crystal, case, theory, remark, net Bader charge of the aluminum atom in the ground state [e], Bader charge of Al with the core hole (hole charge included) [e]
pristine aluminum (111) substrate, "surface Al atom (bonded to 7 Al, and to Cl and Ta of the adsorbate; 0.3 Å above the adsorbate-free surface's top heavy atom) beside the adsorbed product of the step TaCl5 → TaCl4* + Cl*, areal coverage of 0.91 per square nanometer", r²SCAN on r²SCAN+rVV10 geometries, the product may have lower forms, 0.69, -0.57
AlN(0001) with a 3:4 ratio of adsorbed F to top-layer Al, "surface Al atom (bonded to 3 N and F; 1.8 Å below the adsorbate-free surface's top heavy atom; Al-N 1.86 to 1.93 Å, Al-F 1.90 Å) beside intact adsorbed AlCl3, areal coverage of 1.00 per square nanometer", r²SCAN on r²SCAN+rVV10 geometries, "the slab has an unscreened polarization field; partly dissociated, with a bond stretched by over 18%; at best metastable, as a reacted form is lower; a bond of the surface opens", 2.43, 2.69